crystal  system  theory  remark  transition-state Bader charge of the reacting N atom [e]  transition-state Bader charge of the reacting H atom [e]  transition-state Bader charge of the reacting Mo atom [e]  transition-state Bader charge of the reacting Cl atom [e]
NH2/NH-terminated amorphous Si3N4 (4.3 NH2/nm², 4.3 NH/nm²)  reaction N-H* + MoCl5 → N-MoCl4* + HCl at a full inhibitor layer of methanesulfonic acid (bound by MeSO3H + NH2* → CH3SO3* + NH3; 3.4 per nm²), cell footprint 1.16 nm²  r2SCAN+rVV10  an unconfirmed saddle; one patch of a glass that a learned potential made; the slab has a lower form  -1.89  0.44  2.20  -0.59